{"formula": "Fe2IrPd2Pt2", "sg": "C2/m", "xc": "r2SCAN meta-GGA", "net magnetization [μ_B/atom]": 1.24}
{"formula": "La3SbO7", "sg": "#63", "xc": "r2SCAN meta-GGA", "cell volume per atom [A^3/atom]": 15.3}